compound	symmetry	theory	remark	result
ScMgPtAg	F-43m	r2SCAN meta-GGA	metallic, and in good metals electrons carry most of the heat	ratio of bulk modulus to shear modulus 2.89; longitudinal acoustic velocity 4.28 km/s; transverse elastic wave velocity v<sub>t</sub> 2.08 km/s; mean sound speed 2.34 km/s; T<sub>Debye</sub> 268 K; lower limit of lattice thermal conductivity 0.69 W/mK
ZrInAl2	P4/mmm	r2SCAN meta-GGA	-	(ρλ)_max (worst transport axis) 10.3 ×10⁻¹⁶ Ω m²